Computed values

Q: What does DFT (PBEsol) give for BaPbSO6 (P312)?
A: The electron effective mass m* is 0.46 m₀.

Task: estimate the rVV10 result for Al2AsPSe8 (No. 5).
Answer: electron effective mass m* 0.52 m₀

Q: What does DFT (r2SCAN) give for Lu4S3O4 (Amm2)?
A: The electron effective mass m* is 0.33 m₀.

Task: estimate the TASK result for Rb2TeS2 (No. 36).
Answer: electron effective mass m* 0.57 m₀

Q: What does DFT (PBEsol) give for In2SnS5 (No. 1)?
A: The electron effective mass m* is 0.24 m₀.

Task: estimate the hybrid DFT (HSE06) result for Al6NP4As (No. 156).
Answer: electron effective mass m* 0.27 m₀

Task: estimate the DFT (PBEsol) result for RbKZn2As2 (P-3m1).
Answer: electron effective mass m* 0.04 m₀

Task: estimate the EV93 result for MgHgZn2S4 (No. 121).
Answer: electron effective mass m* 0.25 m₀

Task: estimate the DFT (PBEsol) result for TiGe3C4 (P3m1).
Answer: electron effective mass m* 0.68 m₀

Task: estimate the optPBE-vdW result for CaNaSCl (No. 160).
Answer: electron effective mass m* 0.39 m₀

Task: estimate the TASK result for Ga2ZnSnN4 (No. 6).
Answer: electron effective mass m* 0.15 m₀

Q: What does DFT (r2SCAN) give for Ge2AlTaO6 (No. 25)?
A: The electron effective mass m* is 0.41 m₀.

Q: What does optB88-vdW give for SrBa2PbTeSe3 (No. 6)?
A: The electron effective mass m* is 0.31 m₀.

Q: What does DFT (PBEsol) give for Rb2NaInBr4 (No. 10)?
A: The electron effective mass m* is 0.56 m₀.

Q: What does DFT (r2SCAN) give for Cs2PtF4Cl2 (No. 139)?
A: The electron effective mass m* is 0.90 m₀.

Task: estimate the rMGGAC result for β-BaHfP2O8.
Answer: electron effective mass m* 0.80 m₀